chlorinated rutile TiO2(110), with 2.6 terminal Cl and 2.6 bridging Cl per nm², surface Ti atom (bonded to 5 O, and to O of the adsorbate; 2.7 Å below the adsorbate-free surface's top heavy atom; one of 2 alike) beside intact adsorbed RuO4, coverage 0.87 per nm² | r2SCAN on r2SCAN+rVV10 geometries | ground-state QTAIM charge of Ti: 2.30 e | max–min spread in initial-state Ti 2p3/2 chemical shifts among like atoms: 0.14 eV
Al(CH3)2Cl adsorbed on Al/Sc-terminated Al3Sc(111) precovered with 2.5 (MeCp) per nm², 2.03 nm² cell | rev-vdW-DF2 (remark: the surface itself rearranges; the layer rearranges into a higher form than its reference, and a lower one may exist; may include a further rebuilding of the surface) | minimum Al(ads)-Al(surf) bond distance: 2.98 Å | closest Al(ads)–Sc(surf) contact: 3.22 Å | closest Cl(ads)–Sc(surf) contact: 2.59 Å | d_max(Al-C) within the adsorbate: 2.00 Å | Al–Cl bond length in the adsorbate: 2.31 Å